{"formula": "amorphous Hf70Al18Sc12 oxide", "xc": "r2SCAN+rVV10", "remark": "a learned potential made the glass", "density [g/cc]": 8.100, "tensile modulus [GPa]": 154, "⟨CN_cation⟩": 6.14, "bond length averaged over all bonds [angstrom]": 2.069, "E_form [eV atom⁻¹]": -3.66}
{"formula": "a-B₇₆N₂₄ (density 2.156 g/cm³)", "xc": "r2SCAN+rVV10", "remark": "a learned potential made the glass", "tensile modulus [GPa]": 228, "CN_avg": 4.37, "bond length averaged over all bonds [angstrom]": 1.672, "E_form [eV atom⁻¹]": -0.255, "pressure [GPa]": -1.7}
{"formula": "a-Si₆₆N₃₄ (density 2.657 g/cm³)", "xc": "r2SCAN+rVV10", "remark": "a learned potential made the glass", "tensile modulus [GPa]": 167, "CN_avg": 3.64, "bond length averaged over all bonds [angstrom]": 2.017, "E_form [eV atom⁻¹]": -0.462, "pressure [GPa]": -0.40}
{"formula": "a-Ge₃₇Se₂₆S₃₇", "xc": "r2SCAN with HSE06's shift", "remark": "a learned potential made the glass; this method failed a lab check: Tauc gap, between like materials", "theoretical Tauc-plot optical bandgap [eV]": 1.74}